First-principles data

1. NbCoGa2 in P4/mmm, at the lattice parameters of VCoGa2: r2SCAN+rVV10 magnetization M 0.12 μB/atom
2. SiC2N4 in Pn-3m, at 4 GPa: r2SCAN+D4 computed min. direct gap 4.910 eV
3. CaCu2P4 in I4/mmm: HSE06 computed VBM–CBM gap 0.00 eV
4. LaMnNbO6 in P312: MS0 mean atomic volume 13.1 A^3/atom
5. ZnP2 in Pna21: r²SCAN density 3.585 g/cm³, mean nearest-neighbour distance 2.234 Å, cell length a 9.229 Å, cell length b 5.108 Å, lattice constant c 5.004 Å, mean Zn–neighbor distance (4 nearest neighbors) 2.375 Å [experimental value: ZnP2 (β, monoclinic, P21/c): density 3.55 g/cm³]
6. CuCNSe in R3m: evGW0@r2SCAN computed VBM–CBM gap 3.14 eV
7. MnPd5 in P-62m, applied [1-100]–[11-20] shear of +6.75%: LDA (remark: not the ground state) electronic density of states near the Fermi level (within about 0.2 eV) 1.254 states/eV per atom, near-EF spin polarization 28.59 %, max. atomic spin moment ms 3.594 Bohr magnetons, ΔE vs. the undeformed cell 9.116 meV per atom, shear stress τ 3.317 GPa
8. ordered KNaSe0.5Te0.5 in P4mm: GGA-PBEsol (remark: doubtful) hole eff. mass (directional harmonic avg.) 0.724 mₑ
9. LiBa4AgC2O10 in I-42m: HSE06 c33 104.2 GPa, c44 18.35 GPa, polycrystalline Poisson's ratio ν (Hill average) 0.314, vL (polycrystal) 4.486 km/s, transverse sound velocity vt of the polycrystalline aggregate 2.334 km/s, Debye temperature from elastic constants 318.5 K
10. ordered Sr0.5Ca1.5SnO4 in Pm: GGA-PBEsol Hill-averaged shear modulus GH 62.51 GPa, isotropic Young's modulus in the Voigt–Reuss–Hill (VRH) scheme 160.4 GPa, ω_max(Γ) of the simulation cell 593.7 cm^-1, ΔH_mix relative to Ca2SnO4 (Pbam) and Sr2SnO4 (Pbam) 6.128 meV per atom, polycrystalline Poisson's ratio ν (Hill average) 0.283, vL (polycrystal) 6.368 km/s
11. CaAg2In in Fm-3m, at 4.5 GPa: PET-MAD-S 1.6 (machine-learned potential) lowest ω_opt(Γ) (< 0 if imaginary) 88.85 cm^-1
12. Au2Cu in P4/nmm: HSE06 electronic density of states near the Fermi level (within about 0.2 eV) 0.238 states/eV per atom